First-principles data

crystal & case & theory & remark & transition-state energy relative to that on the clean surface, both referenced to the gas phase [eV] \\
\hline
splitting of surface-bound CH$_3$OH into surface-bound CH$_2$OH and H on the ruthenium (0001) surface already carrying 1.9 cyclopentadienyl ligands per square nanometer & simulation cell of 1.59 nm² in the surface plane & RPBE//rev-vdW-DF2 & the clean surface's cell may differ in width & 0.33 \\
elementary step Si$_3$H$_8$(ads) + Br(ads) → SiH$_3$SiH$_2$SiH$_2$(ads) + HBr(ads) on Si-terminated Mo$_3$Si(110) at a precoverage of 7.4 Br nm⁻² & simulation cell of 1.35 nm² in the surface plane & r2SCAN+rVV10//rev-vdW-DF2 & the same calculation in rev-vdW-DF2 missed its lab check on clean surfaces' barriers; the barrier may be too high, as the path starts above the reactants' lowest state; the layer rearranges into a higher form than its reference, and a lower one may exist; it binds differently on the clean surface & 4.21 \\
surface reaction Cu(hfac)(cod)* -> Cu(cyclo[CH$_2$CH$_2$CHCHCH$_2$CHCHCH])(hfac)* + H* over the Al-terminated (001) surface of θ-phase CuAl$_2$ precovered with 3.8 C$_2$H$_5$ per nm² & 1.83 nm² cell, cod: 1,5-cyclooctadiene, hfac: hexafluoroacetylacetonate & r2SCAN+rVV10//rev-vdW-DF2 & the same calculation in rev-vdW-DF2 missed its lab check on clean surfaces' barriers; the surface itself rearranges; the layer rearranges into a higher form than its reference, and a lower one may exist; it binds differently on the clean surface & 0.55 \\
reaction Ru(chd)(CO)3* → Ru(chd)(CO)2* + CO* on Al-terminated RuAl(100) precovered with 14.9 Al per nm² & 1.61 nm² cell, chd: 1,3-cyclohexadiene & r2SCAN+rVV10//rev-vdW-DF2 & the same calculation in rev-vdW-DF2 missed its lab check on clean surfaces' barriers; the saddle has no imaginary mode on a rigid slab; the layer is metastable; it binds differently on the clean surface; the top lies below the separated reactants or products & -0.48 \\